compound & space group & system & method & remark & isotropic ⁸⁷Sr hyperfine coupling a [MHz] & axial ⁸⁷Sr hyperfine coupling b (A∥ = a + 2b) [MHz] \\
\hline
tetragonal SrTiO3 & I4/mcm & Ag on Ti's site, charge -2, spin 1/2, about Ci symmetry, nucleus: Sr with 12 O at 2.54 to 3.13 Å, 3.41 Å from the atom with the most spin, mean of 4 alike & PBEsol on HSE06 geometries & some of the distortion may be the host's own; the isotropic part lacks core polarization & 0.55 & -0.03 \\
monoclinic hafnia & P21/c & H interstitial complexed with a substitutional Sr impurity at the Hf site, charge 0, spin 1/2, about C1 symmetry, nucleus: Sr with 7 O at 2.30 to 2.49 Å and 1 H at 2.75 Å, part of the defect, 2.36 Å from the atom with the most spin & DD-PBE0 on HSE06 geometries & this charge is never the stable one; the isotropic part lacks core polarization & -18.0 & -5.65 \\